Computed values

fluorinated monoclinic ZrO2(-111), with 18.0 F per nm², reaction ZrH* + 3 F* → Zr vacancy + ZrHF3(g) at a top Zr atom (originally bonded to already come out onto the surface, 6.4 Å from its site, and has 6 F), in a rebuilt form of the surface, 1.33 nm² cell by r2SCAN+rVV10 (remark: not checked against measurements; includes a rearrangement of the surface; the surface has many rebuilt forms, and lower ones may exist; the surface is metastable, as it has a lower form) -> desorption energy of the etch product 2.74 eV
BPSG with an atomic ratio B:P:Si = 3:2:14 (modeled as Si$_{28}$B$_{6}$P$_{4}$O$_{75}$), reaction B-O + NH3 → B-NH2 + H-O of one molecule with one B-O bond, for one 1.37 Å B–O bond chosen for a low-energy transition state, attacked B bonded to 3 O, leaving O bonded to 1 B and 1 Si with a bond angle of 144° by PBE0-D3(BJ) on r2SCAN+rVV10 geometries (remark: the same calculation in r2SCAN+rVV10 missed its lab check on reaction energies; the glass is a bond-switching model) -> reaction energy (from the free gas and the empty glass, negative if favourable) 0.33 eV
V_Si near the HfO$_{2}$/Si(001) interface, 4.6 Å into the Si from interface 1, the upper (001) face of Si against HfO2, at a site bonded to 4 Si, Fermi level at the VBM of Si, against Si by r²SCAN (remark: one site in one model; the defect moves or rebonds away from this site; not checked against measurements) -> formation energy (charge 0) 2.38 eV, formation energy (charge -2) 4.02 eV
amorphous Al$_{2}$O$_{3}$ film surface with an areal OH density of 7.2/nm², reaction O-H* + Ru(EtCp)2 → O-Ru(EtCp)* + EtCpH (Ru(EtCp)2 = bis(ethylcyclopentadienyl)ruthenium) at a full inhibitor layer of acetic acid (bound by AcOH + OH* → C2H3O2* + H2O; 5.4 per nm²), less one molecule per cell,, 1.11 nm² slab cell, gas phase at 10 Pa by transition-state theory on optB88-vdW//r2SCAN+rVV10 (remark: not checked against measurements; from a constrained structure, not a true saddle; one patch of a glass that a learned potential made; the reference layer relaxed to a lower form; the slab has a lower form; with estimated vibrations) -> Arrhenius activation energy of the reaction from the adsorbed state (250 °C) 2.47 eV, log10 of the rate constant of the reaction from the adsorbed state in s⁻¹ (250 °C) -11.9, log10 of the reverse rate constant in s⁻¹ (250 °C) 7.1, log10 of the reaction probability per collision (250 °C) -20.0
amorphous Si2N2O with 1.7 NH2, 3.4 OH and 3.4 NH per nm², reaction NH2* + aniline → NHPh* + NH3 (surface group's replacement), simulation cell of area 1.18 nm² by transition-state theory on r2SCAN+rVV10 (remark: not checked against measurements; a higher saddle may lie on the way; its edge-sharing tetrahedra may be unusually reactive; one patch of a glass that a learned potential made) -> log10 of the rate constant of crossing the barrier in s⁻¹ (from the adsorbed state, 100 °C) -8.7, log10 of the rate constant of crossing the barrier in s⁻¹ (from the adsorbed state, 200 °C) -4.4, log10 of the rate constant of crossing the barrier in s⁻¹ (from the adsorbed state, 300 °C) -1.6, log10 of the rate constant of crossing the barrier in s⁻¹ (from the adsorbed state, 400 °C) 0.3
gaseous In(EtCp)Me, name: (ethylcyclopentadienyl)(methyl)indium by binary-encounter-Bethe (BEB) theory on Hartree-Fock orbitals with an ωB97M-V threshold (remark: not checked against measurements) -> peak total electron-impact ionization cross section 23.7 Å², electron energy at the peak of the ionization cross section 72 eV
amorphous InGaZnO4 (cooled at 270 K/ps), O atom (bonded to 3 In; 2.48 Å from the defect) at an O vacancy holding two H (charge +2; as one H on metal and a hydroxyl; the missing O was bonded to 2 In and 1 Ga; nearest metals Ga at 1.8 Å, In at 2.4 Å, Zn at 2.9 Å, In at 3.0 Å and In at 3.7 Å) by HSE06 on r2SCAN geometries (remark: such values missed their lab check; a learned potential made the glass) -> quadrupole coupling C_Q of ¹⁷O 5.43 MHz
antipolar orthorhombic (Pbca) ZrO$_{2}$ doped with 6.25 cat.% Si, ε$_{xx}$ = ε$_{yy}$ = -3% referred to the polar phase's (001) plane, this phase's own lowest-energy orientation, one SQS realization, Zr$_{30}$Si$_{2}$O$_{64}$ by r2SCAN+rVV10 -> effective coordination number of Si 4.7, mean bond length of Si 1.758 Å, effective coordination number of Zr 6.7, mean bond length of Zr 2.141 Å, effective coordination number of O 3.2, mean bond length of O 2.094 Å
clean GaSb(110), reaction Be (adatom) + Ga (top layer) → Be (top layer) + Ga (adatom) (an adatom's exchange into the top layer), 1.58 nm² cell by HSE06-D3(BJ)//r2SCAN+rVV10 (remark: not checked against measurements) -> activation barrier 0.19 eV, reverse barrier 0.88 eV
Pca2₁ Hf$_{0.5}$Zr$_{0.5}$O$_{2}$ with Y on 3.12% and Ta on 3.12% of the cation sites, stress-free, one Hf$_{15}$Zr$_{15}$YTaO$_{64}$ SQS, most favourable unconstrained ferroelectric reversal path identified in a cell of 32 f.u. by HSE06 on r2SCAN+rVV10 geometries -> calculated band gap (at the transition state) 5.57 eV
surface step SiF$_{2}$CH$_{3}$(ads) → SiFCH$_{3}$(ads) + F(ads) on CsCl-structured RuSi(110) with mixed Ru/Si termination by optB88-vdW//rev-vdW-DF2 (remark: the same calculation in rev-vdW-DF2 missed its lab check) -> activation barrier from the adsorbed reactant 0.68 eV
the reaction Al(hfac)(CH3)* → Al(CH3)* + hfac* on Cu(111), hfac: hexafluoroacetylacetonate by harmonic transition-state theory on RPBE//rev-vdW-DF2 -> log10 of the forward rate constant in s⁻¹ (200 °C) -3.7, log10 of the forward rate constant in s⁻¹ (300 °C) -0.5, log10 of the forward rate constant in s⁻¹ (400 °C) 1.6, log10 of the backward rate constant in s⁻¹ (300 °C, per site at unit coverages) 13.1